DFT results

AM05 run on SrTaO3 (Imma) finished: V/N = 13 Å^3/atom
LC-ωPBE run on K2NaLiS2 (P-4m2) finished: calculated band gap = 9.0 eV
r2SCAN run on SrMgSi3 (I-4m2), on the lattice of SrMgAl3 finished: N(E) within ~0.2 eV of E_F = 0.262 states/eV per atom, intraband plasma frequency ω_p (isotropic average) = 3.949 eV, bare in-plane plasma frequency ω_p,ab = 4.064 eV, Drude plasma frequency for light polarized along c = 3.707 eV, direction-averaged ρλ = 24.81 10⁻¹⁶ Ω m², in-plane ρλ product = 23.50 10⁻¹⁶ Ω m²
r2SCAN-L run on ordered Sn0.25Si0.75 (Cm), ε_biax = +3% in the (001) plane finished: calculated direct band gap = 0.696 eV